{"formula": "ordered Ga0.75Al0.125In0.125As0.875Sb0.125", "sg": "No. 8", "case": "uniaxially strained by -1.5% along [001]", "xc": "DFT-r2SCAN", "maximum distance from Sb to its first-shell neighbors [Å]": 2.736, "mean transverse strain ε_trans [%]": 0.343}
{"formula": "Al8PAs3Sb4", "sg": "C2", "case": "+1.5% uniaxial strain along [010]", "xc": "DFT-r2SCAN", "maximum distance from Sb to its first-shell neighbors [Å]": 2.678, "mean transverse strain ε_trans [%]": -0.469}
{"formula": "ordered Ga0.25Al0.75P0.5Sb0.5", "sg": "No. 8", "case": "biaxially strained by +1% in the (001) plane", "xc": "DFT-HSE06", "maximum distance from Sb to its first-shell neighbors [Å]": 2.679, "relative change in the (001) interplanar spacing [%]": -0.743}
{"formula": "In5GaAs3Sb3", "sg": "No. 25", "case": "uniaxially strained by +2.4% along [100]", "xc": "DFT-r2SCAN", "maximum distance from Sb to its first-shell neighbors [Å]": 2.837, "mean transverse strain ε_trans [%]": -0.694}
{"formula": "Y6AsBi3Sb2", "sg": "No. 5", "case": "uniaxially strained by -1.5% along [100]", "xc": "DFT-r2SCAN", "maximum distance from Sb to its first-shell neighbors [Å]": 3.156, "mean transverse strain ε_trans [%]": 0.430}
{"formula": "rhodium diantimonide", "sg": "No. 14", "case": "uniaxially strained by -1.2% along [100]", "xc": "DFT-r2SCAN", "maximum distance from Sb to its first-shell neighbors [Å]": 2.862, "mean transverse strain ε_trans [%]": 0.323}
{"formula": "Sb4Ta2O11", "sg": "No. 2", "xc": "DFT-r2SCAN", "remark": "doubtful: a label or description may not fit the structure that was computed", "maximum distance from Sb to its first-shell neighbors [Å]": 2.664}
{"formula": "Sc4P2SbAsO16", "sg": "Immm", "case": "-1.2% uniaxial strain along [010]", "xc": "DFT-r2SCAN", "maximum distance from Sb to its first-shell neighbors [Å]": 2.048, "mean transverse strain ε_trans [%]": 0.100}
{"formula": "Ni6Pd2Sn3Sb", "sg": "Pmm2", "case": "-0.5% uniaxial strain along [001]", "xc": "DFT-r2SCAN", "maximum distance from Sb to its first-shell neighbors [Å]": 2.920, "mean transverse strain ε_trans [%]": 0.174}
{"formula": "ordered In0.8Al0.2P0.8Sb0.2", "sg": "No. 44", "case": "pressure: 1 GPa", "xc": "DFT-r2SCAN", "maximum distance from Sb to its first-shell neighbors [Å]": 2.746, "relative volume change [%]": -1.456}
{"formula": "InAl5Sb6", "sg": "Pm", "case": "+0.5% biaxial strain in the (001) plane", "xc": "DFT-PBEsol", "maximum distance from Sb to its first-shell neighbors [Å]": 2.806, "relative change in the (001) interplanar spacing [%]": -0.295}
{"formula": "Bi2Sb4SeTe8", "sg": "No. 8", "case": "biaxially strained by +2.4% in the (001) plane", "xc": "HSE06+D3", "maximum distance from Sb to its first-shell neighbors [Å]": 3.242, "relative change in the (001) interplanar spacing [%]": -2.740}
{"formula": "ordered In0.5Ga0.25Al0.25Sb", "sg": "No. 38", "case": "biaxially strained by -0.5% in the (001) plane", "xc": "DFT-r2SCAN", "maximum distance from Sb to its first-shell neighbors [Å]": 2.813, "relative change in the (001) interplanar spacing [%]": 0.493}
{"formula": "AuSbSe", "sg": "No. 12", "case": "pressure: 6 GPa", "xc": "DFT-r2SCAN", "maximum distance from Sb to its first-shell neighbors [Å]": 2.848, "relative volume change [%]": -10.55}
{"formula": "ordered In0.8Ga0.2Sb0.4As0.6", "sg": "No. 8", "case": "biaxially strained by -0.5% in the (100) plane", "xc": "DFT-r2SCAN", "maximum distance from Sb to its first-shell neighbors [Å]": 2.826, "relative change in the (100) interplanar spacing [%]": 0.334}